Q: What does PBEsol+SOC give for an As dopant on a Te site (As$_{\mathrm{Te}}$) (site 2 of 2) in cesium potassium sodium telluride CsKNa$_2$Te$_2$ in #99 (substituted fraction x = 1/8)?
A: The total spin magnetic moment of the cell is 0.980 μ_B, the maximum local spin moment is 0.295 μ_B and the maximum magnitude of the site-projected orbital moment is 0.147 μ_B.